{"formula": "4H-SiC", "case": "point defect Au_Si, 4H, Si(h) site, charge state -1, 2 unpaired electrons", "xc": "HSE06", "remark": "its small supercell probably lowers the symmetry; from a small supercell, whose images affect the defect strongly", "distance from Au to C (the nearest C) [Å]": 2.12, "distance from Au to C (the 2nd to 4th nearest C) [Å]": 2.12}
{"formula": "SiO2 layer on the 4H-SiC(11-20) surface", "case": "interstitial C (charge 0; spin moment 2 μB; 6.4 Å into the 4H-SiC from the interface; nearest its centre are C at 0.0 Å, C at 1.4 Å and Si at 1.8 Å) in a stack", "xc": "PBEsol on HSE06 geometries", "remark": "atoms' shifts narrowly missed their lab check; one small model of the interface", "initial-state Si 2p binding-energy shift caused by the defect (one atom 3.1 Å from the defect's centre) [eV]": 0.05, "initial-state C 1s binding-energy shift caused by the defect (mean over 4 atoms 3.1 Å from the defect's centre) [eV]": 0.23, "initial-state Si 2p binding-energy shift caused by the defect (one atom 3.4 Å from the defect's centre) [eV]": 0.09}
{"formula": "hexagonal WC", "sg": "P-6m2", "case": "free-standing 1.06 nm diameter [0001] nanowire, 24 atoms/cell, cell formula W12C12", "xc": "r2SCAN", "remark": "not checked against measurements; magnetic here, unlike the bulk, perhaps spuriously", "excess energy over the bulk crystal (0 K) [eV/atom]": 0.887, "excess energy per nominal surface area (0 K) [J/m²]": 3.60}
{"formula": "one Rh atom on free-standing monolayer h-BN with a single B vacancy whose 3 rim atoms are replaced by O", "xc": "r²SCAN+rVV10", "remark": "not checked against measurements", "barrier to pass through the sheet from its deepest site [eV]": 1.75}
{"formula": "the reaction CHNC(CH3)NC* + O* → CNC(CH3)NC* + OH* on Ru(0001)", "xc": "optB88-vdW//rev-vdW-DF2", "remark": "the same calculation in rev-vdW-DF2 missed its lab check", "activation barrier from the separately adsorbed reactants [eV]": 1.76}
{"formula": "amorphous In-Ga-Zn-O (In:Ga:Zn = 5:1:6)", "case": "In atom (bonded to 4 O and 1 H; to 5 O without the defect; 2.00 Å from the defect) at an O vacancy holding one H (charge -1; as H on metal; the missing O was bonded to 2 In and 2 Zn; nearest metals Zn at 1.9 Å, In at 2.1 Å, In at 2.1 Å, Zn at 2.5 Å and In at 3.2 Å)", "xc": "r2SCAN", "remark": "not checked against measurements; a learned potential made the glass; it may ionize in a larger cell; metals trap two of the electrons, and in HSE06 such forms are almost never as stable as charge +1; without the cell's charged background, about 0.2 eV higher per unit of positive charge; with the core hole its sign may differ", "initial-state In 1s binding-energy shift (relative to its element's mean in the defect-free film) [eV]": 0.90, "initial-state In 1s binding-energy shift (relative to the same atom without the defect) [eV]": 0.58}
{"formula": "CH3C(CH3)N(ads) → CH3CN(ads) + CH3(ads) on mixed-terminated (N/Ti) TiN(100)", "xc": "harmonic transition-state theory on optB88-vdW//rev-vdW-DF2", "remark": "the same calculation in rev-vdW-DF2 missed its lab check on barriers", "log10 of the forward rate constant in s⁻¹ (200 °C)": -1.8, "log10 of the forward rate constant in s⁻¹ (300 °C)": 0.8, "log10 of the forward rate constant in s⁻¹ (400 °C)": 2.6, "log10 of the backward rate constant in s⁻¹ (300 °C, per site at unit coverages)": 5.0}
{"formula": "unsupported 6-cation-layer HfO2 (110) slab cleaved from the tetragonal P42/nmc phase", "case": "1×2 slab supercell, both faces clean, symmetry constraints on, (hkl) in the 3.6 × 3.6 × 5.2 Å setting", "xc": "r²SCAN+rVV10", "remark": "not checked against measurements; keeps its phase only while its symmetry is held; the k-mesh can miss a band edge", "electron affinity (from the bulk band edge, mean of both faces) [eV]": 3.40}